First-principles data

monolayer WS2 with an adsorbed Re_6 cluster, most stable configuration found, no reaction with the surface / DFT (PBEsol) (remark: the same calculation in r2SCAN+rVV10 missed its lab check; rests on an intact structure that is metastable against reacting with the surface) / dissociation energy into adsorbed 4-atom and 2-atom clusters: 5.71 eV / dissociation energy into adsorbed 3-atom and 3-atom clusters: 6.12 eV
Sn_6 cluster on α-cristobalite SiO2(101) (2.4 OSiMe3/nm², 2.4 OH/nm²), most stable configuration found, no reaction with the surface / HSE06+D3(BJ)//r2SCAN+rVV10 (remark: the same calculation in r2SCAN+rVV10 missed its lab check; may include a change of the surface itself; includes a change of depth between the clusters) / dissociation energy into adsorbed 4-atom and 2-atom clusters: 3.46 eV